Q: What does r²SCAN give for the (110) surface of Y2PtIn [P4/mmm] (12.5 Å film)?
A: The surface energy σ is 0.99 J/m^2.

Q: What does GGA-PBEsol give for the CaZrO3 (010) surface [Cmcm] (d_slab = 15.5 Å)?
A: The surface energy σ is 1.58 J/m^2.

Q: What does GGA-PBEsol give for the MgPbSe2 (100) surface [C2/m] (d_slab = 10.1 Å)?
A: The surface energy σ is 0.71 J/m^2.

Task: estimate the HSE result for the Pd8Au3 (100) surface [C2/m] (d_slab = 8.5 Å) (remark: doubtful: it includes the strain energy of another functional's geometry).
Answer: surface energy σ 1.46 J/m^2

Task: estimate the r²SCAN result for the Ti3In2 (10-11) surface [R-3m] (d_slab = 7.8 Å) (remark: doubtful: it includes the strain energy of another functional's geometry).
Answer: surface energy σ 1.47 J/m^2

Task: estimate the HSE12s result for the PdCo3SiGe3 (010) surface [Cm] (d_slab = 8.9 Å) (remark: doubtful: it includes the strain energy of another functional's geometry).
Answer: surface energy σ 1.58 J/m^2

Task: estimate the HSE result for the RbIrTe2 (11-20) surface [R-3m] (d_slab = 8.2 Å) (remark: doubtful: it includes the strain energy of another functional's geometry).
Answer: surface energy σ 0.55 J/m^2

Task: estimate the GGA-PBEsol result for the HfIrCuAl (110) surface [F-43m] (d_slab = 11.0 Å).
Answer: surface energy σ 1.86 J/m^2